{"formula": "tetragonal ordered MgS₀.₅Se₀.₅", "sg": "P-4m2", "xc": "DFT (PBE)", "computed maximum bandgap in the neighbourhood of the Fermi energy [eV]": 2.868, "computed energy gap between occupied and unoccupied states [eV]": 2.868}